Computed values

With r2SCAN+rVV10, we obtain for Mo(CO)6 adsorbed on a full inhibitor layer of butanoic acid (bound by nPrCOOH → C4H7O2* + ½ H2; 5.6 per nm²), less one molecule per cell, on bare (100) face of TiN (1.78 nm² surface unit cell) (remark: not checked against measurements) an adsorption energy of the intact molecule, negative when bound of -0.39 eV.
Calculations on H2O adsorbed on a full inhibitor layer of benzotriazole (bound by benzotriazole + OH* → C6H4N3* + H2O; 4.2 per nm²) on a-HfO2 (6.7 OH/nm²) (1.19 nm² surface unit cell) with rev-vdW-DF2//r2SCAN+rVV10 (remark: r2SCAN+rVV10 missed its lab check on layers' densities and losses; one patch of a glass that a learned potential made) yield an adsorption energy of the intact molecule, negative when bound of -0.91 eV.
Calculations on tricarbonyl(cycloheptatriene)molybdenum adsorbed on a full inhibitor layer of butanal (bound by butanal → C4H7O* + ½ H2; 4.0 per nm²), less one molecule per cell, on W (110), bare (1.48 nm² surface unit cell) with rev-vdW-DF2//r2SCAN+rVV10 (remark: not checked against measurements; the adsorbed molecule has taken so much charge that it has all but reacted; the inhibitors move aside, over an unknown barrier) yield an adsorption energy of the intact molecule, negative when bound of -2.54 eV.
With r2SCAN+rVV10, we obtain for bis(cyclopentadienyl)cobalt adsorbed on a full inhibitor layer of (dimethylamino)trimethylsilane (bound by SiMe3(NMe2) → SiC5H14N* + ½ H2; 1.9 per nm²) on Ru (0001), bare (1.57 nm² surface unit cell) (remark: not checked against measurements) an adsorption energy of the intact molecule, negative when bound of -0.63 eV.
With r2SCAN+rVV10, we obtain for triethylaluminium adsorbed on a full inhibitor layer of butanethiol (bound by BuSH → C4H9S* + ½ H2; 6.1 per nm²) on Cu (111), bare (1.48 nm² surface unit cell) (remark: not checked against measurements) an adsorption energy of the intact molecule, negative when bound of -0.49 eV.